DFT results

Pd3TlH [Pm-3m], neutral H vacancy, 40-atom cell, from the pure elements
functional: hybrid DFT (HSE06)
remark: doubtful: it includes the strain energy of another functional's geometry
defect formation energy: 0.64 eV

SnS [Cmc21, orthorhombic], two-dimensional (2D) nanosheet, number of layers: 5
functional: HISS
electron affinity: 3.28 eV
measured: SnS (Pnma): electron affinity 3.65 eV (single crystal, 300 K, XPS and IPES)

(110)-oriented Ca2ZnGa6 surface [C2/m, monoclinic], 15.1 Å slab
functional: hybrid DFT (HSE06)
work function: 3.28 eV

K2GeF6 [Fm-3m], (110) surface, 5.8 Å film
functional: hybrid DFT (HSE06)
mean distance to the nearest neighbour: 2.004 Å
distance between the film's outermost nuclei: 5.120 Å
shortest distance between two atoms: 1.782 Å

V2NiCu [P4/mmm, tetragonal]
functional: MACE-MPA-0 (machine-learned potential)
shear modulus (Hill average): 54.35 GPa
Young's modulus (Hill average): 146.0 GPa
elastic constant C11: 258.6 GPa
elastic constant C12: 95.85 GPa
elastic constant C13: 115.2 GPa
elastic constant C33: 229.6 GPa

TaW2 [C2/m, monoclinic]
functional: DFT (r2SCAN)
density of states within about 0.2 eV of the Fermi level: 0.408 states/eV per atom

InBiO4 [P2/c, monoclinic], N on the O site (next to 2 Bi and 1 In), 1/16 substitution
functional: TASK
net spin moment of the cell: 1 μB
largest spin moment on one atom: 0.779 μB

SrCo2PAs [I4mm, tetragonal], Rh on the Co site, 1/10 substitution
functional: PBEsol+DMFT
largest lasting moment of a d shell in the paramagnet: 0.281 μB
largest instantaneous moment of a d shell: 1.414 μB

RhZn2Al6 [P31m, trigonal], neutral Al vacancy defect (4-fold site), supercell of 27 atoms
functional: OFR2
density of states within about 0.4 eV of the Fermi level: 0.383 states/eV per atom

Ti5Al2C3 [R-3m], V substituting for Al, 1 in 8
functional: optPBE-vdW
remark: doubtful: it includes the strain energy of another functional's geometry
substitution energy: 1.94 eV

Pt3Cu2Al3 [P4mm, tetragonal], neutral Al-on-Cu antisite defect (next to 8 Al and 4 Pt), 32-atom supercell, referenced to the pure elements
functional: DFT-PBEsol
defect formation energy: -0.52 eV

(10-11)-oriented SrTiO3 surface [R-3, rhombohedral], 4.4 Å slab
functional: PET-OMat-S (machine-learned potential)
surface energy: 0.52 J/m²